Computed values

Formula, Symmetry, System, Functional, Remark, Result
AlN(0001) with 75% of the top-layer Al atoms terminated by NH2 and 25% by NH3, -, "etch step *Al + *NH2 + HF(g) → *Al-F + NH3(g) (HF turning NH2 into NH3), computational cell spanning 1.00 nm² in the surface plane", r2SCAN+rVV10, the polar slab has an unscreened field, zero-point correction to the reaction energy (from the separated reactants to the separated products) 0.01 eV
pristine Cu(100), -, "ordered monolayer of the thiol C10H5F17S (R-SH → RS* + ½ H2, R = 1H,1H,2H,2H-perfluorodecyl), 2.63 molecules per square nanometre, with 1 in the computational cell", optB88-vdW on rev-vdW-DF2 geometries, not checked against measurements; without the metal adatoms that real thiolates bind, "reaction energy per molecule (from the uncoated surface and the gas, negative if favourable) -2.55 eV"
pseudomorphic Fe on bare TaC(100), -, -, r2SCAN+rVV10, -, biaxial misfit strain (positive if stretched) (against its own bcc (100)) 10.3 %
amorphous In-Ga-Zn oxide (In:Ga:Zn = 3:1:1), -, "In atom (bonded to 6 O at 2.08 to 2.54 Å), defect-free, quenched sample 3", r2SCAN, "such values missed their lab check, which had only other elements; a learned potential made the glass", quadrupole coupling C_Q of ¹¹⁵In -204 MHz; field-gradient asymmetry η 0.61
BN, F-43m, "vacancy of B next to a vacancy of N, charge -1, spin 1/2, about Cs symmetry, nucleus: N with 4 B at 1.56 to 1.59 Å, 2.44 Å from the atom with the most spin", PBEsol on HSE06 geometries, -, isotropic ¹⁴N hyperfine coupling a 5.36 MHz; axial ¹⁴N hyperfine coupling b (A∥ = a + 2b) 1.96 MHz; quadrupole coupling eQVzz/h of ¹⁴N 0.05 MHz; net spin on the atom (in its Voronoi cell) 0.032 electrons
amorphous InGaZnO4, -, "13 O atoms (those within 4 Å of the defect) at an O vacancy (charge 0; the missing O was bonded to 1 Ga and 3 Zn; nearest metals Ga at 1.5 Å, Zn at 1.5 Å, Zn at 2.6 Å, Zn at 2.7 Å and Ga at 3.6 Å)", r2SCAN, not checked against measurements; a learned potential made the glass, mean initial-state O 1s binding-energy shift (relative to the same atoms without the defect) -0.03 eV
beta-Si3N4, -, "pair made of a carbon-on-silicon substitution and oxygen in an interstitial position (C_Si–O_i), charge state -2", r2SCAN, -, Bader charge of N (mean over 2 atoms 1.5 Å from the defect's centre) -1.85 e; Bader charge of N (one atom 2.2 Å from the defect's centre) -2.19 e; Bader charge of Si (mean over 2 atoms 2.7 Å from the defect's centre) 3.07 e; Bader charge of Si (one atom 2.8 Å from the defect's centre) 3.08 e; Bader charge of N (one atom 2.8 Å from the defect's centre) -2.29 e; Bader charge of Si (one atom 2.9 Å from the defect's centre) 3.07 e
Cl substituting for Ni at the coincidence interface of NiAl(110) with O-terminated α-quartz SiO2(0001), -, "one solute atom per 1.74 nm², matched at 15:8 surface cells, rotated by 30°, SiO2 strained by 2.9% and 0.8%", r2SCAN, "this method missed its lab check; an idealized interface, with no sites tried inside the SiO2; the partner has distorted; a lower, rearranged form isn't counted; the conductor would break within itself first; the fracture surfaces are metastable; the bare oxygen-rich face may have a lower form", Rice-Wang change in the work of separation per solute atom (negative if embrittling) (solute on the NiAl fracture surface) -0.24 eV; change in the work of separation per area (solute on the NiAl fracture surface) -0.02 J/m²